DFT results

## gaseous NiClBr, name: bromochloronickel
ωB97M-V//ωB97X-D3(BJ) results
Ni 3d contribution to the hole orbital after ionisation without geometry relaxation: 71 %
Br 4p contribution to the hole orbital after ionisation without geometry relaxation: 20 %
Ni 4s contribution to the hole orbital after ionisation without geometry relaxation: 5 %
hole-orbital RMS radius (vertical ionisation): 1.3 Å

## gaseous Ni(CO)3(SMe2), name: tricarbonyl(dimethyl sulfide)nickel
ωB97M-V//ωB97X-D3(BJ) results
Ni 3d contribution to the hole orbital after ionisation without geometry relaxation: 69 %
C 2p contribution to the hole orbital after ionisation without geometry relaxation: 10 %
S 3p contribution to the hole orbital after ionisation without geometry relaxation: 8 %
O 2p contribution to the hole orbital after ionisation without geometry relaxation: 6 %
hole-orbital RMS radius (vertical ionisation): 1.4 Å

## gaseous NiF3, name: nickel trifluoride
ωB97M-V//ωB97X-D3(BJ) results
remark: not a one-electron transition, so may not be a spectrum's first strong band
Ni 3d contribution to the hole orbital after ionisation without geometry relaxation: 51 %
F 2p contribution to the hole orbital after ionisation without geometry relaxation: 49 %
hole-orbital RMS radius (vertical ionisation): 1.3 Å

## gaseous NiCp, name: (cyclopentadienyl)nickel
ωB97M-V//ωB97X-D3(BJ) results
Ni 3d contribution to the hole orbital after ionisation without geometry relaxation: 64 %
C 2p contribution to the hole orbital after ionisation without geometry relaxation: 32 %
hole-orbital RMS radius (vertical ionisation): 1.4 Å